* bare Mo(110), Mo(CO)6 adsorbed on a full inhibitor layer of hexafluoroacetylacetone (enol) (bound by Hhfac → C5HO2F6* + ½ H2; 2.6 per nm²), 1.54 nm² cell: optB88-vdW//r2SCAN+rVV10 (remark: not checked against measurements) molecular adsorption energy, E(surface + molecule) − E(surface) − E(molecule) -0.55 eV
* a-Ta2O5 (4.7 OH/nm²), MoCl5 adsorbed on a full inhibitor layer of (dimethylamino)trimethylsilane (bound by SiMe3(NMe2) + H* → SiC3H9* + C2H7N; 3.9 per nm²), less one molecule per cell,, surface cell area 1.27 nm²: HSE06-D3(BJ)//r2SCAN+rVV10 (remark: not checked against measurements; one patch of a glass that a learned potential made; the slab has a lower form) molecular adsorption energy, E(surface + molecule) − E(surface) − E(molecule) -0.68 eV
* superlattice of alternating (001) layers of rock-salt SrO and BaO, 2 and 2 cation planes in turn, stress-free, space group P4/nmm, pseudocubic axes a ≤ b, single domain at 0 K and fixed strain: GGA-PBEsol (remark: not checked against measurements) effective dielectric permittivity across the layers for a field swing of ±1 MV/cm 35.7, field-induced out-of-plane polarization at 1 MV/cm 3.07 μC/cm2, Wst (1 MV/cm, E ⊥ layers) 1.53 J/cm³
* gaseous ZrBr2, name: zirconium dibromide: ωB97X-D3(BJ) ω_1 (harmonic, 3 modes in ascending order) 33 cm^-1, ω_2 (harmonic, 3 modes in ascending order) 236 cm^-1, ω_3 (harmonic, 3 modes in ascending order) 323 cm^-1
* CoCp(CO)2 adsorbed on amorphous Al2O3 with 7.2 OH per nm², molecular adsorbate, areal density 0.90 nm⁻²: r2SCAN+rVV10 (remark: one small patch, and a learned potential made the glass; the surface is metastable, as it has a lower form) surface distortion energy 0.16 eV, adsorbate deformation energy 0.02 eV, adsorbate-slab interaction energy, excluding deformation energies -1.08 eV, dispersion component of the adsorption energy from the nonlocal correlation functional -0.42 eV
* amorphous In-Ga-Zn oxide (In:Ga:Zn = 2:1:2), O atom (bonded to 3 In and 1 Zn; 3.51 Å from the defect) at interstitial H (charge -1; as a hydroxyl; nearest metals Zn at 2.3 Å, Zn at 2.4 Å, In at 2.5 Å, In at 2.7 Å and In at 3.3 Å): r²SCAN (remark: such values missed their lab check; a learned potential made the glass; metals trap two of the electrons, and in HSE06 such forms are almost never as stable as charge +1; includes a lasting rearrangement of the glass) ¹⁷O quadrupole coupling C_Q (eQV_zz/h) -2.89 MHz, EFG tensor asymmetry 0.30
* α-quartz SiO2 (P3221), Mg on Si's site next to interstitial K, charge -1: r²SCAN (remark: such values missed their lab check) initial-state O 1s core-level shift ΔEB with respect to the perfect crystal for the atom at 1.7 Å from the defect centre -2.97 eV, initial-state O 1s core-level shift ΔEB with respect to the perfect crystal for the atom at 1.8 Å from the defect centre -2.94 eV, initial-state O 1s core-level shift ΔEB with respect to the perfect crystal for the atom at 1.9 Å from the defect centre -3.00 eV, initial-state Si 2p core-level shift ΔEB with respect to the perfect crystal for the atom at 2.9 Å from the defect centre -1.60 eV, initial-state Si 2p core-level shift ΔEB with respect to the perfect crystal for the atom at 3.0 Å from the defect centre -1.80 eV, initial-state O 1s core-level shift ΔEB with respect to the perfect crystal for the atom at 3.0 Å from the defect centre -0.82 eV
* pristine W(110), reaction Hf(NMe2)4 → C8H23HfN4* + H* (by C-H scission; Hf(NMe2)4 = tetrakis(dimethylamido)hafnium) at a full inhibitor layer of butylamine (bound by BuNH2 → C4H10N* + ½ H2; 6.1 per nm²), 10 Pa gas pressure, 1.48 nm² cell: transition-state theory on rev-vdW-DF2//r2SCAN+rVV10 (remark: not checked against measurements; from a constrained structure, not a true saddle; the final products' energy is unknown; the inhibitors move aside, over an unknown barrier; with estimated vibrations) base-10 logarithm of the per-site net rate in s⁻¹ at 150 °C, assuming no competing reactions -86.0, base-10 logarithm of the per-site net rate in s⁻¹ at 250 °C, assuming no competing reactions -70.8, base-10 logarithm of the per-site net rate in s⁻¹ at 350 °C, assuming no competing reactions -60.5
* SnF4(001), reaction Sn* + 4 F* + 4 SiCl4(g) → Sn vacancy + SnCl4(g) + 4 SiFCl3(g) at a top Sn atom (originally bonded to 6 F), 1.65 nm² cell: rev-vdW-DF2//r2SCAN+rVV10 (remark: r2SCAN+rVV10 missed its lab check on which materials etch) energy of the overall reaction per atom removed -0.12 eV
* Ge–Si bond cleavage in GeH3-SiH3 (a cluster model of SiGe) by OH⁻ in aqueous solution, 1 M etchant, +3 explicit H2O, direct reaction, no adduct formed: r2SCAN-D4/SMD//B3LYP-D4 (remark: this method missed its lab check; the change with temperature is unreliable; ωB97M-V's barriers for Ge and SiGe are far above those from measured etch rates) common logarithm of the transition-state theory (TST) rate per bond per second in 1 molar etchant at 80 °C -5.5
* wurtzite GaN alloyed with Zn and Mo at 6.25% and 2.08% of the cation sites, respectively, relaxed lattice parameters and positions (zero stress), one Ga44Zn3MoN48 SQS, no configurational averaging: r2SCAN+rVV10 (remark: not checked against measurements) static dielectric constant perpendicular to c at fixed strain 10.28, static dielectric constant along c at fixed strain 11.82
* gaseous IrBr4⁻, triplet, anion of: iridium tetrabromide: ωB97X-D3(BJ) r(Ir-Br) (center to ligand) 2.405 Å, minimum bond angle θ(Br–Ir–Br) 90 deg, largest angle subtended at Ir by two Br atoms 169 deg
* gas-phase reaction SiH3(tBu) → SiH2 + isobutane: PBE0-D3(BJ) (remark: the same calculation in ωB97M-V missed its lab check) one-step activation enthalpy at 298 K 273.3 kJ mol⁻¹, one-step activation entropy at 298 K and 1 bar 13 J/(mol K)
* amorphous Si52N56H16 (a model of Si-rich SiN:H at 13 at.% H concentration), reaction Si-N + NH3 → Si-NH2 + H-N of one molecule with one Si-N bond, one bond chosen as representative, 1.75 Å long, coordination 4 N at the attacked Si and 3 Si at the leaving N, angles to the bond at that N 118° and 127°: rev-vdW-DF2 on r2SCAN+rVV10 geometries (remark: not checked against measurements; the glass is a bond-switching model) ΔE(free molecule + empty glass → pre-reaction complex) -0.55 eV
* Al3Zr (Pm-3m), randomly placed Al atoms on Zr sites, 5.8 per 100 lattice sites, or 23% of the Zr sites, atoms at rest, averaged over directions: r2SCAN + Kubo-Greenwood on PBEsol geometries (remark: not checked against measurements) ρ0 61.2 uOhm cm, ρ_res/c (c = defect concentration) 11 μΩ cm per % of sites
* amorphous oxide with a metal composition of In:Ga:Zn = 3:1:2, O atom (bonded to 2 In and 1 Zn; to 3 In and 1 Zn without the defect; 3.42 Å from the defect) at interstitial H (charge -1; as a hydroxyl; nearest metals Ga at 2.5 Å, In at 2.8 Å, Zn at 2.8 Å, Zn at 3.2 Å and Ga at 3.3 Å): r²SCAN (remark: not checked against measurements; a learned potential made the glass; it may ionize in a larger cell; metals trap two of the electrons, and in HSE06 such forms are almost never as stable as charge +1; without the cell's charged background, about 0.2 eV higher per unit of positive charge; with the core hole its sign may differ) O 1s binding energy shift without final-state effects, relative to the O average in the defect-free film -0.88 eV, O 1s binding energy shift in the initial-state approximation, relative to the same atom without the defect -0.18 eV